Na(C$_{2}$H$_{5}$O$_{2}$N)(NO$_{3}$) (No. 9) by r²SCAN => mean Bader basin volume (Na) 8.7 Å³, mean Bader basin volume (C) 6.7 Å³, mean Bader basin volume (O) 16.9 Å³, mean Bader basin volume (N) 9.7 Å³, mean Bader basin volume (H) 3.9 Å³
IrPt$_{3}$Sb$_{8}$ (No. 148) by r²SCAN => mean Bader basin volume (Ir) 22.1 Å³, mean Bader basin volume (Pt) 22.9 Å³, mean Bader basin volume (Sb) 22.8 Å³
Sr$_{2}$Ag$_{3}$Ga$_{5}$ (No. 115) by r²SCAN => mean Bader basin volume (Sr) 19.7 Å³, mean Bader basin volume (Ag) 23.9 Å³, mean Bader basin volume (Ga) 21.4 Å³
Y$_{2}$Co$_{3}$Si (No. 166) by r²SCAN => mean Bader basin volume (Y) 14.3 Å³, mean Bader basin volume (Co) 15.7 Å³, mean Bader basin volume (Si) 18.0 Å³
VNi5Zn2 (I4/mmm) by r²SCAN => mean Bader basin volume (V) 9.1 Å³, mean Bader basin volume (Ni) 11.6 Å³, mean Bader basin volume (Zn) 11.2 Å³
MnFe$_{4}$Ir$_{15}$ (No. 123) by r²SCAN => mean Bader basin volume (Mn) 8.9 Å³, mean Bader basin volume (Fe) 9.0 Å³, mean Bader basin volume (Ir) 15.4 Å³
Y$_{2}$Rh$_{3}$Ir (No. 166) by r²SCAN => mean Bader basin volume (Y) 14.4 Å³, mean Bader basin volume (Rh) 18.6 Å³, mean Bader basin volume (Ir) 21.2 Å³
Tl2ZnGeCl6 (R-3) by r2SCAN+rVV10 => mean Bader basin volume (Tl) 30.8 Å³, mean Bader basin volume (Zn) 10.2 Å³, mean Bader basin volume (Ge) 15.2 Å³, mean Bader basin volume (Cl) 27.4 Å³
MgPt$_{7}$As$_{2}$ (No. 139) by r²SCAN => mean Bader basin volume (Mg) 5.0 Å³, mean Bader basin volume (Pt) 18.8 Å³, mean Bader basin volume (As) 13.1 Å³
ScPtAu$_{2}$ (No. 119) by r²SCAN => mean Bader basin volume (Sc) 9.8 Å³, mean Bader basin volume (Pt) 19.8 Å³, mean Bader basin volume (Au) 19.2 Å³
Np(BH$_{4}$)$_{4}$ (No. 137) by r2SCAN+rVV10 => mean Bader basin volume (Np) 17.8 Å³, mean Bader basin volume (B) 4.1 Å³, mean Bader basin volume (H) 10.7 Å³
ordered Sr$_{0.625}$Ca$_{0.375}$ (No. 65) by r²SCAN => mean Bader basin volume (Sr) 40.8 Å³, mean Bader basin volume (Ca) 68.9 Å³
IrGa$_{2}$Sn (No. 63) by r²SCAN => mean Bader basin volume (Ir) 21.8 Å³, mean Bader basin volume (Ga) 15.2 Å³, mean Bader basin volume (Sn) 18.7 Å³
K$_{3}$Sc$_{3}$HfTe$_{8}$ (No. 166) by r2SCAN+rVV10 => mean Bader basin volume (K) 22.5 Å³, mean Bader basin volume (Sc) 11.8 Å³, mean Bader basin volume (Hf) 15.2 Å³, mean Bader basin volume (Te) 46.9 Å³
KMnBrCl$_{2}$ (No. 123) by r2SCAN+U+rVV10 => mean Bader basin volume (K) 23.3 Å³, mean Bader basin volume (Mn) 11.2 Å³, mean Bader basin volume (Br) 36.6 Å³, mean Bader basin volume (Cl) 31.2 Å³
Ga$_{2}$Sn$_{2}$Bi (No. 127) by r2SCAN+rVV10 => mean Bader basin volume (Ga) 20.3 Å³, mean Bader basin volume (Sn) 25.5 Å³, mean Bader basin volume (Bi) 31.2 Å³
ZrPd$_{5}$As (No. 123) by r²SCAN => mean Bader basin volume (Zr) 12.5 Å³, mean Bader basin volume (Pd) 17.3 Å³, mean Bader basin volume (As) 15.2 Å³
Ba2ErCu3O6 (P4/mmm) by r2SCAN+U => mean Bader basin volume (Ba) 23.6 Å³, mean Bader basin volume (Er) 12.1 Å³, mean Bader basin volume (Cu) 13.7 Å³, mean Bader basin volume (O) 12.4 Å³
Mg$_{4}$Au$_{2}$Zn (No. 166) by r²SCAN => mean Bader basin volume (Mg) 6.7 Å³, mean Bader basin volume (Au) 42.1 Å³, mean Bader basin volume (Zn) 21.7 Å³
Y$_{2}$Pt$_{4}$Ga$_{3}$Si (No. 115) by r²SCAN => mean Bader basin volume (Y) 15.4 Å³, mean Bader basin volume (Pt) 23.9 Å³, mean Bader basin volume (Ga) 13.4 Å³, mean Bader basin volume (Si) 13.0 Å³
beta-Zn$_{2}$V$_{2}$O$_{7}$ by r²SCAN => mean Bader basin volume (Zn) 9.5 Å³, mean Bader basin volume (V) 7.1 Å³, mean Bader basin volume (O) 14.3 Å³
Fe$_{2}$Pd$_{3}$Pt$_{2}$ (No. 12) by r²SCAN => mean Bader basin volume (Fe) 10.1 Å³, mean Bader basin volume (Pd) 15.0 Å³, mean Bader basin volume (Pt) 18.2 Å³
Nb$_{4}$Ir$_{5}$Ga (No. 47) by r²SCAN => mean Bader basin volume (Nb) 12.5 Å³, mean Bader basin volume (Ir) 18.8 Å³, mean Bader basin volume (Ga) 11.6 Å³
PdAuIn$_{4}$ (No. 123) by r²SCAN => mean Bader basin volume (Pd) 22.2 Å³, mean Bader basin volume (Au) 26.3 Å³, mean Bader basin volume (In) 21.8 Å³